At the r2SCAN+rVV10 level, NbBi2 (I4/mcm) shows a unscreened plasma energy of free electrons of 3.84 eV, a least unscreened plasma energy over polarisations of 3.22 eV, a lowest plasmon of 17.24 eV, a sunlight absorbed by an opaque piece of 42 %, a daylight through a 10 nm film of 18 % and a width of hyperbolic range of 0.00 eV.

At the r2SCAN level, BaPdPt2Ga4 (R-3m) shows a unscreened plasma energy of free electrons of 4.78 eV, a least unscreened plasma energy over polarisations of 2.27 eV, a lowest plasmon of 12.53 eV, a plasmonic quality −ε1/ε2 at 633 nm of 0.69, a sunlight absorbed by an opaque piece of 38 % and a daylight through a 10 nm film of 40 %.

At the r2SCAN level, Mg2CrH6 (Fm-3m) shows a unscreened plasma energy of free electrons of 3.34 eV, a lowest plasmon of 1.61 eV, a width of clear window above plasmon of 1.32 eV, a sunlight absorbed by an opaque piece of 58 %, a daylight through a 10 nm film of 97 % and a mean interband ε2 from 800 to 2500 nm of 0.93.

At the r2SCAN level, HfZrNiP (P21/m) shows a unscreened plasma energy of free electrons of 3.00 eV, a least unscreened plasma energy over polarisations of 1.87 eV, a lowest plasmon of 18.85 eV, a sunlight absorbed by an opaque piece of 49 %, a daylight through a 10 nm film of 33 % and a width of hyperbolic range of 0.00 eV.

At the r2SCAN level, La2ScPt4Ga3 (P-4m2) shows a unscreened plasma energy of free electrons of 3.48 eV, a least unscreened plasma energy over polarisations of 2.28 eV, a lowest plasmon of 13.01 eV, a plasmonic quality −ε1/ε2 at 633 nm of 0.10, a sunlight absorbed by an opaque piece of 44 % and a daylight through a 10 nm film of 33 %.

At the r2SCAN level, NiCu2 (Cmcm) shows a unscreened plasma energy of free electrons of 5.11 eV, a least unscreened plasma energy over polarisations of 3.91 eV, a plasmonic quality −ε1/ε2 at 633 nm of 0.44, a sunlight absorbed by an opaque piece of 33 %, a daylight through a 10 nm film of 23 % and a width of hyperbolic range of 0.00 eV.

At the r2SCAN level, ScRh2Sb (I4/mmm) shows a unscreened plasma energy of free electrons of 2.87 eV, a least unscreened plasma energy over polarisations of 1.86 eV, a lowest plasmon of 13.40 eV, a sunlight absorbed by an opaque piece of 48 %, a daylight through a 10 nm film of 23 % and a width of hyperbolic range of 0.00 eV.

At the r2SCAN level, Ca2NiCu2 (Immm) shows a unscreened plasma energy of free electrons of 4.72 eV, a least unscreened plasma energy over polarisations of 3.76 eV, a lowest plasmon of 7.29 eV, a plasmonic quality −ε1/ε2 at 633 nm of 0.61, a sunlight absorbed by an opaque piece of 39 % and a daylight through a 10 nm film of 37 %.